{"compound": "Li2O", "space_group": "P42/mnm", "system": "+0.75% uniaxial strain along [100]", "method": "HSE06 hybrid DFT", "calculated min. direct gap [eV]": 5.189}